Within perturbation theory (r²SCAN), SrAlSiH (P3m1) is found to have a clamped-ion permittivity ε∞ used for AMSET transport calculations of 11.3. RaSrSb (P4/nmm) was studied in r²SCAN+rVV10, where its formation enthalpy equals -0.99 eV/atom. Within r²SCAN+D4, Cd2At2IO9(IO3) (P21) is found to have a minimum optical phonon frequency at q = 0 of 39 cm-1, a wavenumber of the highest vibrational mode at the Brillouin zone center with TO–LO splitting of 790 cm-1 and a smallest principal static dielectric constant of 13.47. La4Ti3O12 (R-3) was studied in r2SCAN meta-GGA, where its εs equals 58.6. Zr4PSCl4 (P-3m1) was studied in vdW-DF3-opt2, where its formation enthalpy equals -1.72 eV/atom. Within r2SCAN meta-GGA, Cs2AlH5 (P4/mmm) is found to have an εs of 19.5. Hf2TaTc2Ir (P4/mmm) was studied in DFT (PBEsol), where its electrical resistivity at 300 K equals 10.9 uOhm cm. NH4Cl3 (P-42m) was studied in optB86b-vdW, where its net magnetic moment μ equals 0.00 Bohr magnetons per atom. Within r²SCAN+rVV10, KLuBeS3 (Cmcm) is found to have a crystallographic density Dx of 4.00 g/cm^3, a formation energy ΔEcp relative to the most competing phases of 50 meV/atom and a crystal binding energy relative to isolated atoms of 4.90 eV/atom. L12 NbZn3 was studied in DFT (PBEsol), where its λ⟨ω²⟩ equals 76 meV² and its Allen–Dynes logarithmic average frequency equals 18.5 meV. Within r2SCAN meta-GGA, Li4Mg2Pt3Ge3 (P3m1) is found to have a crystallographic density Dx of 8.40 g/cm^3, a formation energy ΔEcp relative to the most competing phases of 1 meV/atom, a crystal binding energy relative to isolated atoms of 3.85 eV/atom and a N(EF) of 0.30 per eV per atom. Na2Pd4TlIn (P4/mmm) was studied in r2SCAN meta-GGA, where its shear modulus equals 35 GPa and its elastic modulus (E) equals 94 GPa. Within r2SCAN meta-GGA, ThPtBe (P213) is found to have a net magnetic moment μ of 0.00 Bohr magnetons per atom. Within r2SCAN meta-GGA, YCdSi (P-6m2) is found to have an atomic volume of 22.2 Å³/atom. Cs3AgSi4 (Pmmn) was studied in r2SCAN meta-GGA, where its formation enthalpy equals -0.14 eV/atom. spinel Cd2SiO4 was studied in HSE06 hybrid DFT, where its calculated smallest direct band-gap energy Eg,dir equals 2.88 eV.